DFT results

formula; system; theory; remark; solution energy (taking up rock-salt BaO and giving off monoclinic HfO2) [eV per Ba]
a free-standing (001) film of 6 cation layers cut from polar orthorhombic (Pca21) HfO2; polar axis c, 1×2 cell, with 2 × (OH⁻ added on the positive face and H⁺ added on the negative face), doped with 1 Ba for Hf and 1 O vacancy per 52 Å² cell, dopants in the outermost cation layer at the polarization's positive face; r²SCAN+rVV10; not checked against measurements; -1.859